[HSE06] wurtzite GaN (P63mc), interstitial Mo, charge +1, spin 1/2, about C3v symmetry, nucleus: Ga with 4 N at 1.93 to 1.96 Å, 3.85 Å from the atom with the most spin, mean of 3 alike (remark: the isotropic part lacks core polarization): isotropic ⁶⁹Ga hyperfine coupling a = 20.2 MHz, axial ⁶⁹Ga hyperfine coupling b (A∥ = a + 2b) = 1.10 MHz
[r²SCAN on HSE06 geometries] zinc-blende GaAs (F-43m), interstitial Fe, charge +1, spin 3/2, about C3v symmetry, nucleus: Ga with 4 As at 2.45 to 2.47 Å, 4.74 Å from the atom with the most spin, mean of 3 alike (remark: the isotropic part lacks core polarization; in a test radical the isotropic part was over 25% off the all-electron value): isotropic ⁶⁹Ga hyperfine coupling a = 5.44 MHz, axial ⁶⁹Ga hyperfine coupling b (A∥ = a + 2b) = 0.53 MHz
[r²SCAN on HSE06 geometries] monoclinic gallium(III) oxide, calcium-hafnium pair (Ca(Ga)–Hf(Ga)), charge +1, spin 1/2, on the Ga site with 6 O at a mean 2.00 Å and the Ga site with 6 O at a mean 2.00 Å, about C1 symmetry, nucleus: Ga with 6 O at 1.94 to 2.08 Å, 4.35 Å from the atom with the most spin (remark: the isotropic part lacks core polarization; in a test radical the isotropic part was over 25% off the all-electron value): isotropic ⁶⁹Ga hyperfine coupling a = -15.2 MHz, axial ⁶⁹Ga hyperfine coupling b (A∥ = a + 2b) = 0.87 MHz